DFT results

[LDA] NbPt [P4/mmm, #123]: bulk modulus = 271 GPa
[PBEsol] Ag2B2SeS3 [P1, #1]: bulk modulus = 30 GPa
[PET-OMat-S (machine-learned potential)] InAuNiSn [P3m1, #156]: bulk modulus = 86 GPa
[HISS] Sn2GePb9 [P3m1, #156]: bulk modulus = 36 GPa
[PBEsol] CsTlCu2BrCl3 [P1, #1]: bulk modulus = 10 GPa
[PET-MAD-S 1.6 (machine-learned potential)] BaMgGa2Al [I-4m2, #119]: bulk modulus = 45 GPa
[PET-OMAD-S (machine-learned potential)] YAuSTe [R-3m, #166]: bulk modulus = 66 GPa
[r2SCAN] Ca2ReNi2 [C2/m, #12]: bulk modulus = 83 GPa
[LDA] Sb2ScAlO6 [R3m, #160]: bulk modulus = 110 GPa
[MACE-MPA-0 (machine-learned potential)] Ca4Ni [Pm-3m, #221]: bulk modulus = 23 GPa
[PBEsol] Zr2NiSi [P2_1/m, #11]: bulk modulus = 147 GPa
[PET-MAD-S 1.6 (machine-learned potential)] Cu2Al2STe3 [C2, #5]: bulk modulus = 58 GPa
[PET-MAD-S 1.6 (machine-learned potential)] Li2CaSiS4 [I-42m, #121]: bulk modulus = 47 GPa
[PET-MAD-S 1.6 (machine-learned potential)] Mg4ZnCu3 [P4/mmm, #123]: bulk modulus = 69 GPa
[optB88-vdW] HfTiAl2 [P4/mmm]: bulk modulus = 109 GPa
[PBEsol] BaMgAgBi [F-43m, #216]: bulk modulus = 39 GPa